First-principles data

ωB97M-V without VV10//ωB97X-D3(BJ) gives gaseous Te(NH2) (name: amidotellurium) (remark: not checked against measurements) a mean static electronic polarizability of 7.70 Å³.
DFT (PBEsol) gives Li₅Ni₃N₃ (space group P6̄2m) (remark: not checked against measurements) a squared Drude plasma energy (along a) of 1.68 eV² and a squared Drude plasma energy (along c) of 72.3 eV².
r²SCAN ΔSCF on r²SCAN+rVV10 geometries gives a surface O atom (bonded to Ti, and to Mo of the adsorbate; 1.1 Å above the adsorbate-free surface's top heavy atom) beside the adsorbed product of the step MoO2Cl* → MoO2* + Cl* (earlier: MoO2Cl2 dissociates at its bond to Cl) on clean (101) face of TiO₂ in the anatase structure (at a coverage of 0.86/nm²) (remark: its lab check passed, but had no case like this; the product may have lower forms) a core-level O 1s binding energy (from the vacuum level of the adsorbate-free surface, calibrated to one measured line) of 535.85 eV, a core-level O 1s binding-energy shift (relative to the substrate's own line) of 0.27 eV, an initial-state part of the O 1s shift (relative to the substrate's own line) of 0.08 eV and a final-state (screening) part of the O 1s shift (relative to the substrate's own line) of 0.19 eV.
rev-vdW-DF2//r²SCAN+rVV10 predicts that the etch step *In + *OH + HF(g) + HF(g) → *In-F + HF(g) + H2O(g) (HF turning OH into H2O, with a second HF as the proton's relay, with its F going to In) on amorphous InGaZnO4 with 6.9 OH per nm² (1.16 nm² cell) (remark: not checked against measurements; a higher saddle may lie on the way; one patch of a glass that a learned potential made; the saddle covers only a later part of the step; the saddle covers only part of the step; the surface is metastable, as it has a lower form) has a reverse barrier (from the adsorbed products) of 0.02 eV.
RPBE//r²SCAN+rVV10 predicts that clean Ir(100) (periodic surface cell, 1.18 nm² in area) has a work function of 5.40 eV.
r²SCAN+rVV10//rev-vdW-DF2 predicts that the reaction Ni(iPr-amd)* → Ni(CH3CH(CH3)NC(CH3)NC(CH3)CH3)* + H* on Ni-terminated δ-Ni2Si(100) (axes b < a < c) (iPr-amd: N,N'-diisopropylacetamidinate) (remark: this method puts whole depositions too far uphill) has a reaction energy (each species adsorbed separately) of 0.09 eV.
ωB97M-V//ωB97X-D3(BJ) predicts that the gas-phase reaction W(CF₃)F₅⁻ → W(CF₃)F₄ + F⁻ (remark: not checked against measurements) has a dissociation energy at 0 K of 4.80 eV.
HSE06 hybrid DFT gives arsenic at a substitutional site in cubic diamond (C) (charge 0, spin 1/2, about C3v symmetry, nucleus: C with 4 C at 1.54 Å, 4.64 Å from the atom with the most spin, mean of 3 alike) (remark: the cell is far too small for this state) an isotropic ¹³C hyperfine coupling a of 31.2 MHz, an axial ¹³C hyperfine coupling b (A∥ = a + 2b) of 0.22 MHz, a net spin on the atom (in its Voronoi cell) of 0.006 electrons, a net s spin on the atom (in its PAW sphere) of 0.004 electrons and a net p spin on the atom (in its PAW sphere) of 0.001 electrons.
r²SCAN+rVV10 predicts that a surface O atom (bonded to H and Zn, and to Al of the adsorbate; 0.7 Å above the adsorbate-free surface's top heavy atom) beside the adsorbed product of the step O-H* + AlCl3 → O-AlCl2* + HCl on hydroxylated (0001) slab of wurtzite ZnO (bridging OH: 5.6 nm⁻²) (at a coverage of 0.92/nm²) (remark: the slab has an unscreened polarization field; the product may have lower forms) has a bond length O-H of 0.96 Å, a bond length O-Zn of 2.04 Å and a bond length O-Al (to the adsorbate) of 1.78 Å.
r²SCAN+rVV10 predicts that the etch step *OH + *OH → *O + H2O(g) (H2O forming from OH and a neighbouring OH; once the site has reacted with 2 HCl) on unpassivated NiO(100) surface (periodic surface cell, 1.38 nm² in area) (remark: not checked against measurements; no Hubbard U; the initial surface may have a lower form) has an activation barrier of 1.64 eV and a reverse barrier (from the adsorbed products) of 0.45 eV.
r²SCAN+rVV10 predicts that substitutional defect (NH)_S in an unsupported 2H-MoS₂ monolayer (remark: a lower bound, as the guest's own compounds aren't counted; not checked against measurements) has a formation energy when neutral (Mo-rich, with N from N2 gas and H from H2 gas) of -1.31 eV and a formation energy when neutral (S-rich, with N from N2 gas and H from H2 gas) of 0.08 eV.
B2GP-PLYP-D3(BJ)//ωB97X-D3(BJ) gives the reaction CoO(OH)₂(g) → CoO(OH)(g) + OH(g) (remark: not checked against measurements; the double hybrid and the other functionals disagree) a bond dissociation energy at 0 K of 1.33 eV.
transition-state theory on HSE06-D3(BJ)//r²SCAN+rVV10 gives tricarbonyl(1,3-cyclohexadiene)ruthenium adsorbed on a full inhibitor layer of (dimethylamino)trimethylsilane (bound by SiMe3(NMe2) + H* → SiC3H9* + C2H7N; 0.7 per nm²) on SiOCH model surface of methylated a-SiO₂ (2.8 Si-CH₃/nm², 1.4 OH/nm²) (1.45 nm² of surface per supercell) (remark: not checked against measurements; one patch of a glass that a learned potential made; the slab may have a lower form; with estimated vibrations) a Arrhenius activation energy of molecular desorption (250 °C) of 0.58 eV, a log10 of the rate constant of molecular desorption in s⁻¹ (150 °C) of 11.1 and a log10 of the rate constant of molecular desorption in s⁻¹ (250 °C) of 12.4.
r2SCAN meta-GGA gives an O vacancy filled by one H in amorphous In-Sn-Zn oxide, In:Sn:Zn atomic ratio 3:1:2 (defect charge +1, H bridging Zn and In at 1.72 and 2.04 Å respectively, H to nearest O 2.63 Å) (remark: a learned potential made the glass; this method's wavenumbers just missed their lab check) a highest harmonic wavenumber of H of 1202 cm-1 and a Bader charge of H of -0.48 e.
r2SCAN meta-GGA predicts that calcium and zirconium co-doped GaN, rocksalt phase, at 4.17% and 4.17% of the cation sites, respectively (0 GPa, Ga₄₄Ca₂Zr₂N₄₈ quasirandom supercell, single configuration) (remark: not checked against measurements) has a lattice constant a of 4.271 Å.
ωB97X-D3(BJ) predicts that gaseous MeOCH2CH2OMe (name: 1,2-dimethoxyethane) has a zero-point energy of 3.877 eV.
r2SCAN meta-GGA predicts that migration of the chlorine interstitial in TiSi₂ (space group Fddd) (in its equilibrium configuration Cl kicks out a host Si atom and occupies its site) (remark: not checked against measurements) has a migration barrier for diffusion in three dimensions (without zero-point energy) of 1.65 eV and a migration barrier for diffusion in three dimensions (with zero-point energy) of 1.64 eV.
B2GP-PLYP-D3(BJ)//ωB97X-D3(BJ) predicts that gaseous AlFCl (name: chlorofluoroaluminium) (remark: not checked against measurements) has a vertical ionization energy of 9.15 eV, a vertical electron affinity of 1.68 eV, an adiabatic electron affinity of 2.09 eV and an anion vertical detachment energy of 2.55 eV.
r2SCAN meta-GGA predicts that Sn on Ge's site next to interstitial H in diamond-cubic Ge (space group Fd-3m) (at the measured lattice, charge -1, atom: Ge with 1 H at 1.66 Å, 3 Ge at 2.43 Å and 1 Sn at 2.81 Å, 1.7 Å from the defect) has a Bader charge of Ge (ground state) of 0.23 e and a change in the Bader charge of Ge (from the perfect crystal) of 0.23 e.
r²SCAN + dilute-defect thermodynamics gives Pd2Si (space group P-62m) (0.2 at.% excess Pd) (remark: this method missed its lab check on diffusion in compounds; a lower path may exist; the crystal distorts easily, so it may depend on the cell) an effective activation energy at 300 °C of diffusion by the Si vacancy, formation plus migration (in the basal plane) of 2.53 eV, an effective activation energy at 300 °C of diffusion by the Si antisite-vacancy pair, formation plus migration (in the basal plane) of 5.40 eV and an effective activation energy at 300 °C of diffusion by the Si interstitial, formation plus migration (in the basal plane) of 4.78 eV.
rev-vdW-DF2 predicts that CH2CHCCH adsorbed on Mo/N-terminated β-Mo2N(001) (remark: this method missed its lab check on binding energies; the program warned about an electronic state) has a harmonic free energy of adsorption at 10 Pa (200 °C) of -2.22 eV, a harmonic free energy of adsorption at 10 Pa (300 °C) of -1.92 eV and a harmonic free energy of adsorption at 10 Pa (400 °C) of -1.62 eV.
optB88-vdW//rev-vdW-DF2 predicts that the reaction Ta(N(CH3)2)(NH2)* + H* → Ta(NH2)* + HN(CH3)2* on N-terminated ε-TaN(10-11) (remark: the same calculation in rev-vdW-DF2 missed its lab check) has an activation barrier from the separately adsorbed reactants of 2.31 eV.
ωB97X-D3(BJ) gives gaseous InCl3(NCMe)⁺ (doublet, cation of: (acetonitrile)trichloroindium) a zero-point energy of 1.375 eV.
r2SCAN meta-GGA gives TiN (space group Fm-3m) (in biaxial tension in (111), equal strains in the plane, free along its normal) (remark: past the first instability in r2SCAN) a mean in-plane true stress (at 20% biaxial strain) of 53.0 GPa.
DD-PBE0 on HSE06 geometries gives yttrium at a substitutional site in diamond cubic Si (charge 0, spin 1/2, about C1 symmetry, nucleus: Si with 4 Si at 2.34 to 2.36 Å, 5.27 Å from the atom with the most spin) (remark: sensitive to the k-mesh; the isotropic part lacks core polarization) an isotropic ²⁹Si hyperfine coupling a of -20.7 MHz and an axial ²⁹Si hyperfine coupling b (A∥ = a + 2b) of -3.37 MHz.
rev-vdW-DF2 gives an adlayer of ScCp on Al/Sc-terminated Al3Sc(111) (slab area 2.03 × 10⁻¹⁴ cm² per cell) a work function (3.4 per nm²) of 3.69 eV, a mean Bader charge per adsorbate (3.4 per nm²) of 0.65 e, a work function (3.9 per nm²) of 3.33 eV, a mean Bader charge per adsorbate (3.9 per nm²) of 0.53 e, a work function (4.4 per nm²) of 3.26 eV and a mean Bader charge per adsorbate (4.4 per nm²) of 0.45 e.
PBE0-D3(BJ) predicts that the gas-phase reaction ReCp(CO)2(py) → ReCp(CO)2 + pyridine (py: pyridine) has a Re-N distance to the leaving ligand in the reactant of 2.130 Å, a total Wiberg-Mayer bond order to the leaving ligand of 0.49, a relaxed force constant of the bond that breaks of 183 N/m, a Bader charge on the leaving ligand in the reactant of 0.05 e and an electronic dissociation energy to unrelaxed fragments of 206 kJ/mol.
r²SCAN-D4//ωB97X-D3(BJ) gives gaseous PbI2 (name: lead diiodide) (remark: not checked against measurements; probably a little low, as the bonds to iodine come out too short) a vertical electron affinity of 1.68 eV and an anion vertical detachment energy of 1.97 eV.
harmonic transition-state theory on RPBE//rev-vdW-DF2 predicts that the dissociation step *Ru(PF₂)₂(PF₃)₂ → *Ru(PF₂)(PF₃)₂ + *PF₂ on the (0001) facet of Ru has a log10 of the forward rate constant in s⁻¹ (200 °C) of 10.5, a log10 of the forward rate constant in s⁻¹ (300 °C) of 10.9, a log10 of the forward rate constant in s⁻¹ (400 °C) of 11.1 and a log10 of the backward rate constant in s⁻¹ (300 °C, per site at unit coverages) of 9.0.
r²SCAN+rVV10 predicts that Mg-substituted polar orthorhombic Hf₀.₅Zr₀.₅O₂ with Mg on 3.12% of cation sites and 1.56% of the O sites vacant to compensate it (epitaxial constraint: polar phase (111), biaxial strain +2%, orientation of lowest energy for this phase, 1 SQS, Zr₁₆Hf₁₅MgO₆₃) (remark: not checked against measurements) has a shortest edge of the pseudocubic cell of 5.084 Å, a middle edge of the pseudocubic cell of 5.102 Å and a longest edge of the pseudocubic cell of 5.290 Å.
B3LYP-D4/C-PCM gives the first intermediate in the aqueous cleavage of the Ti-N bond of Ti(OH)3-NH2 (a cluster model of the oxidised surface of a nitride of Ti) by HF2⁻ (3 further explicit waters, etchant at 1 mol/L, a path on which the metal first binds the new group; at this point: with the bond whole and a new group other than water on the metal) a Ti-N distance (bond to the leaving group) of 2.191 Å, a Ti-F distance (new bond) of 1.904 Å and an angle between the new bond and the bond to the leaving group of 150 degrees.
ωB97M-V//ωB97X-D3(BJ) predicts that the gas-phase dissociation Co(acac)3⁻ → Co(acac)2⁻ + acac (acac: acetylacetonato) (remark: not checked against measurements; a ground state's spin is unsure) has a dissociation energy at 0 K of 3.95 eV.